DFT results

The band of the Si-Si stretch of SiH3 bonded to Si (mixed with the motion of the slab's own bonds; 2 modes per cell) at the reacting site after the step Si2H6(g) → SiH3* + SiH3* (at an adatom and the nearest rest atom (bare Si and bare Si)) on clean Si(111)-2×2 with adatoms (supercell cross-section 1.5 nm²) was studied in r2SCAN+rVV10 (remark: not checked against measurements; this method's intensities are noisy on Si and Ge, and weak ones by twofold or more; the product may have lower forms; less sure, as it couples to atoms that were held), where its surface-normal component of the infrared intensity per cell equals 4.3 km/mol.